Simulation summary

Task: estimate the r2SCAN+D3(BJ)-ATM result for Sr2HfZrO6 (space group No. 87).
Answer: volume 13.7 Å³ per atom

Q: What does PET-OMat-S (machine-learned potential) give for GaO (space group No. 71) ((001) plane strained biaxially by +3%)?
A: The volume is 14.7 Å³ per atom.

Task: estimate the PET-MAD-S 1.6 (machine-learned potential) result for LiCaZrAu (space group No. 216).
Answer: volume 20.9 Å³ per atom

Q: What does PBEsol give for CaTaNO2 (space group I4/mcm)?
A: The volume is 12.0 Å³ per atom.

Q: What does r2SCAN give for Y2O2Te (space group I4/mmm) (at 5 GPa)?
A: The volume is 18.2 Å³ per atom.

Q: What does r2SCAN give for Pb3ZnSTe3 (space group No. 160) (remark: doubtful: the cell's symmetry or starting geometry may have kept it from a lower structure)?
A: The volume is 29.7 Å³ per atom.

Task: estimate the PET-OMat-S (machine-learned potential) result for ScHf3N4 (space group No. 65).
Answer: volume 11.6 Å³ per atom

Task: estimate the rVV10 result for Pt5Se6Te4 (space group No. 156).
Answer: volume 23.4 Å³ per atom

Q: What does vdW-DF3-opt2 give for CuInSSe (space group No. 24)?
A: The volume is 22.9 Å³ per atom.

Q: What does optB88-vdW give for HfSn2S6 (space group R-3) (at 2 GPa)?
A: The volume is 22.1 Å³ per atom.

Task: estimate the HSE12s result for Si4GeSn3 (space group No. 3) (uniaxial strain ε = +2.4% along [001]).
Answer: volume 25.7 Å³ per atom

Task: estimate the PBEsol result for Sr2Mg4Pt2SnPb (space group No. 38).
Answer: volume 24.5 Å³ per atom